Formula & System & Method & Remark & Result \\
\hline
clean a-Al$_{2}$O$_{3}$ & reaction Al* + TiF4(g) → [1 Ti in Al's place, with 1 F adsorbed]* + AlF3(g) at a top Al atom (originally bonded to 3 O), lateral cell area of 1.11 nm² & rev-vdW-DF2//r²SCAN+rVV10 & not checked against measurements; one patch of a glass that a learned potential made & reaction energy of the conversion -0.51 eV \\
the gas-phase ion-pair formation e⁻ + RuO2(OH)2 → RuO(OH)2⁺ + O⁻ + e⁻ & - & B2GP-PLYP-D3(BJ)//ωB97X-D3(BJ) & not checked against measurements; spin-contaminated & thermochemical threshold energy at 0 K 12.62 eV \\